Computed values

Q: What does r²SCAN+U give for CaNi$_{4}$O$_{8}$ (R$\bar{3}$m, no. 166)?
A: The formation enthalpy is -1.27 eV atom⁻¹.

Q: What does r2SCAN give for Sc$_{2}$HfTiIr$_{4}$ (I4/mmm, no. 139)?
A: The V/N is 16.4 Å3/atom.

Task: estimate the r2SCAN result for Mg$_{2}$GeO$_{4}$ (P4$_{1}$22, no. 91).
Answer: E$_{hull}$ (compound itself excluded from the hull) 27 meV per atom

Task: estimate the r2SCAN result for CoPt$_{2}$ (P$\bar{3}$m1, no. 164).
Answer: V/N 14.1 Å3/atom